Compound; System; Theory; Result
sixth transition state in the aqueous cleavage of the Si-N bond of Si(NH2)2F-NHSiH3 (a cluster model of silicon nitride) by H3PO4 with H3O⁺; "3 further explicit waters, etchant at 1 mol/L, its parts already together, associative path; at this point: Si-N breaks"; B3LYP-D4/C-PCM; "Si(central)–N(leaving) bond length 3.191 Å; modulus of the imaginary frequency ωi 70 1/cm"
gas-phase reaction Si(CH3)2(N(CH3)2)2 + HOSiH2OSiH2OH → Si(CH3)2(N(CH3)2)(OSiH2OSiH2OH) + HN(CH3)2; "second reactant: a molecular model of a pair of neighbouring silanols; surface modeled: silica"; ωB97X-D3(BJ); "R_Si–N (reacting bond in reactant 1) 1.73 Å; Mayer bond index for the Si-N bond that reacts in the first reactant 1.09; net charge on the Si atom in reactant 1 by Hirshfeld partitioning 0.43 e; length of the reacting H–O bond in the second reactant 0.97 Å; Mayer bond index for the H-O bond that reacts in the second reactant 0.93"
transition state of the gas-phase reaction Si(CH3)3(N(CH3)2) + Si(NH2)4 → Si(CH3)3(NH2) + Si(NH2)3(N(CH3)2); "singlet path, step 2 of 2; second reactant: a molecular model of an amino group; surface modeled: silicon nitride"; ωB97X-D3(BJ); "Si-N distance (shorter bond that the reaction breaks) 1.97 Å; Si-N Mayer bond order (shorter bond that the reaction breaks) 0.72; Si-N distance (longer bond that the reaction breaks) 2.01 Å; Si-N Mayer bond order (longer bond that the reaction breaks) 0.63; silicon–nitrogen distance of the shorter bond formed during the reaction 1.90 Å; MBO of the shorter Si–N bond formed by the reaction 0.70"
the transition state in the aqueous cleavage of the Si-N bond of Si(OH)-NH at a corner of the cage Si4(NH)6, whose other corners bear H (a cluster model of silicon nitride) by water; "3 further explicit waters, in pure water, direct path with no adduct; at this point: Si-O forms and Si-N breaks"; B3LYP-D4/C-PCM; "Si(central)–N(leaving) bond length 2.230 Å; modulus of the imaginary frequency ωi 80 1/cm; length of the forming Si–O bond 1.967 Å; entering group–reaction centre–leaving group angle 176 °"
second intermediate in the aqueous cleavage of the Si-N bond of Si(OH)3-NHBH2 (a cluster model of SiBN) by HF with H3O⁺; "3 further explicit waters, etchant at 1 mol/L, its parts already together, associative path; at this point: adduct"; B3LYP-D4/C-PCM; "Si(central)–N(leaving) bond length 1.895 Å; new-bond length d(Si–F) 1.690 Å; angle between the newly formed bond and the leaving-group bond 88 °"
second intermediate in the aqueous cleavage of the Si-N bond of SiF2-NH in the ring SiF2NH(SiH2NH)2 (a cluster model of silicon nitride) by F⁻; "3 further explicit waters, etchant at 1 mol/L, associative path; at this point: adduct"; B3LYP-D4/C-PCM; "Si(central)–N(leaving) bond length 2.062 Å; new-bond length d(Si–O) 1.648 Å; angle between the newly formed bond and the leaving-group bond 89 °"
second TS on the Si-N cleavage pathway for the reaction between HF2⁻ and the silicon nitride model cluster Si(OH)3-NHSi(OH)3 (solvent: water); "3 further explicit waters, etchant at 1 mol/L, associative path; at this point: Si-N breaks"; B3LYP-D4/C-PCM; "Si(central)–N(leaving) bond length 2.393 Å; modulus of the imaginary frequency ωi 142 1/cm"
second transition state in the aqueous cleavage of the Si-N bond of Si(OSiH3)2(OH)-NHSiH3 (a cluster model of silicon oxynitride) by HF with H3O⁺; "3 further explicit waters, etchant at 1 mol/L, its parts already together, associative path; at this point: Si-N breaks"; B3LYP-D4/C-PCM; "Si(central)–N(leaving) bond length 2.514 Å; modulus of the imaginary frequency ωi 150 1/cm"
second transition state in the aqueous cleavage of the Si-N bond of Si(NHSiH3)(OH)2-NHSiH3 (a cluster model of silicon nitride) by acid hydrolysis with H3O⁺; "3 further explicit waters, etchant at 1 mol/L, associative path; at this point: H transfer"; B3LYP-D4/C-PCM; "Si(central)–N(leaving) bond length 1.722 Å; modulus of the imaginary frequency ωi 501 1/cm"
third intermediate in the aqueous cleavage of the Si-N bond of Si(NHSiH3)(NH2)2-NH2 (a cluster model of silicon nitride) by HF with H3O⁺; "3 further explicit waters, etchant at 1 mol/L, its parts already together, associative path; at this point: adduct"; B3LYP-D4/C-PCM; "Si(central)–N(leaving) bond length 1.862 Å; new-bond length d(Si–O) 1.639 Å; angle between the newly formed bond and the leaving-group bond 117 °"
first intermediate in the aqueous cleavage of the Si-N bond of Si(NH2)3-NHSiH3 (a cluster model of silicon nitride) by acid hydrolysis with H3O⁺; "3 further explicit waters, etchant at 1 mol/L, associative path; at this point: adduct"; B3LYP-D4/C-PCM; "Si(central)–N(leaving) bond length 1.738 Å; new-bond length d(Si–O) 1.899 Å; angle between the newly formed bond and the leaving-group bond 90 °"
metathesis reaction SiF4 + SiH3N(CH3)2 → SiF3N(CH3)2 + SiH3F in the gas phase; -; ωB97X-D3(BJ); "length of the newly formed Si–N bond in the first product 1.67 Å; first-product Mayer bond order for the newly created Si–N bond 1.26; charge on Si in the first product from Hirshfeld population analysis 0.60 e; Si–F internuclear separation for the new bond in the second-listed product 1.61 Å; MBO(Si–F) for the new bond in the second product 1.06; Hirshfeld partial charge q(Si) in the second product 0.43 e"